Q: What does vdW-DF-cx give for tetragonal TiCu$_2$Al$_5$ [#139]?
A: The density of states within about 0.2 eV of the Fermi level is 0.375 states/eV per atom.

Task: estimate the PBEsol result for cubic CrFe$_3$Te$_4$ [#215] (biaxially strained by -3% in the (001) plane, cell otherwise fixed).
Answer: energy relative to the unstrained cell 5.576 meV/atom and mean in-plane stress, positive in tension -1.716 GPa